We ran r2SCAN+SOC on a (110) slab of hafnium vanadium carbide Hf$_4$VC$_5$ in I4/mmm, No. 139 (9.1 Å film) (remark: doubtful: it includes the strain energy of another functional's geometry) and found that its surface energy per unit area is 1.58 J/m2.

We ran N12 on the (101) surface of La2Hf2O5Se2 in I4/mmm (4.0 Å film) (remark: doubtful: it includes the strain energy of another functional's geometry) and found that its surface energy per unit area is 0.76 J/m2.